compound  case  theory  remark  net GPC (Ni, 400 °C) [atoms/nm²]  net GPC (Si, 400 °C) [atoms/nm²]
thermal ALD of NiSi on Ni/Si-terminated NiSi(010) (axes b < a < c) from Ni(iPr-amd)2, then SiH4, then H2  doses: 10 Pa for 2 s then 100 Pa for 10 s then 100 Pa for 10 s, with 5 s purges, iPr-amd: N,N'-diisopropylacetamidinate  a mean-field microkinetic model on optB88-vdW//rev-vdW-DF2 (worse than guessing on published processes)  this model missed its lab check; growth from the precursor alone may be false; the precursor already loosens a ligand as it lands; the model has no sink for the precursor's carbon, so any that stays limits growth; self-limited growth, off the film's composition, with solid Si3N4 favoured  0.38  0.77